La5In2As (I4/mcm), neutral La vacancy (14-fold site), 32-atom cell | DFT-r2SCAN | density of states within about 0.4 eV of the Fermi energy: 0.824 states/eV per atom